## a-InZnO (In:Zn = 2:1), In atom (bonded to 6 O; 2.80 Å from the defect) at an O vacancy with one H 2.5 Å away (charge -1; as H on metal; the missing O was bonded to 4 In; the metals nearest to the vacant site are In at 1.6 Å, In at 1.9 Å, In at 2.4 Å, In at 2.6 Å and Zn at 3.6 Å)
r²SCAN results
remark: such values missed their lab check, which had only other elements; a learned potential made the glass; it may ionize in a larger cell; metals trap two of the electrons, and in HSE06 such forms are almost never as stable as charge +1
quadrupole coupling constant C_Q of ¹¹⁵In: -164 MHz
EFG asymmetry parameter η: 0.70

## a-InGaO (In:Ga = 2:1), In atom (bonded to 6 O; 3.80 Å from the defect) at an O vacancy holding one H (charge +1; as H on metal; the missing O was bonded to 2 In and 2 Ga; nearest metals In at 1.9 Å, Ga at 2.0 Å, In at 2.1 Å, Ga at 2.9 Å and Ga at 3.6 Å)
HSE06 on r2SCAN geometries results
remark: such values missed their lab check, which had only other elements; a learned potential made the glass; includes a lasting rearrangement of the glass
quadrupole coupling constant C_Q of ¹¹⁵In: 224 MHz

## a-InZnO (In:Zn = 5:1), In atom (bonded to 7 O; 3.62 Å from the defect) at an O vacancy (charge 0; the missing O was bonded to 3 In and 1 Zn; nearest metals In at 2.0 Å, In at 2.2 Å, In at 2.5 Å, Zn at 3.3 Å and In at 3.5 Å)
LAK on r2SCAN geometries results
remark: such values missed their lab check, which had only other elements; a learned potential made the glass; it may ionize in a larger cell; the sign means little, as η is near 1
quadrupole coupling constant C_Q of ¹¹⁵In: 176 MHz

## amorphous In-Ga oxide (In:Ga = 3:1), In atom (with a share of the trapped electrons; neighbours O at 2.11, 2.15 and 2.17 Å; nearest metal In at 2.71 Å; 2.01 Å from the defect) at an O vacancy with one H 3.7 Å away (charge -1; as H on metal; the missing O was bonded to 2 In and 1 Ga; the metals nearest to the vacant site are In at 2.0 Å, In at 2.0 Å, In at 3.4 Å, In at 3.4 Å and In at 3.5 Å)
HSE06 on r2SCAN geometries results
remark: such values missed their lab check, which had only other elements; a learned potential made the glass; metals trap two of the electrons, and in HSE06 such forms are almost never as stable as charge +1
quadrupole coupling constant C_Q of ¹¹⁵In: -498 MHz
EFG asymmetry parameter η: 0.05